tetragonal Sc3Rh2Al (1 1 0) [P4/mmm, No. 123] (9.1 Å thick) was studied in HSE06, where its theoretical E_g equals 0.00 eV.

A neutral Ni vacancy (site 1 of 4) in Sc3Ni8In [P3m1] (36-atom cell, from the pure elements) was studied in HSE06 (remark: doubtful: it includes the strain energy of another functional's geometry), where its ΔE_f equals 1.60 eV.

Iron at the gallium position (FeGa) in wurtzite GaP (1 out of 18) was studied in r2SCAN, where its lattice parameter along the a axis equals 3.841 Å, its lattice constant c equals 6.330 Å, its doped-site bond distance d_avg, averaged over the 4 nearest neighbours equals 2.338 Å and its change in cell volume per atom equals -0.111 %.

Within PBEsol, rhombohedral PtPd2Au (11-20) [R-3m, No. 166] (11.1 Å thick) is found to have an electronic DOS in a window of about ±0.2 eV centered on the Fermi energy of 1.563 states/eV per atom.

orthorhombic YIrSi (0 1 0) [Pnma, No. 62] (4.2 Å thick) was studied in HSE06 (remark: doubtful: it includes the strain energy of another functional's geometry), where its surface energy γ equals 1.67 J/m^2.

orthorhombic Ti5C4O (0 0 1) [Immm, No. 71] (15.2 Å thick) was studied in HSE06, where its theoretical E_g equals 0.00 eV.

Within r2SCAN, rhombohedral V2AlN [R-3m, No. 166] is found to have an electronic DOS in a window of about ±0.4 eV centered on the Fermi energy of 0.913 states/eV per atom.

Within MACE-MPA-0 (machine-learned potential), rhombohedral Au6Cu7 [R-3m, No. 166] (remark: without LO-TO splitting) is found to have a top zone-centre optical mode of 265 cm-1.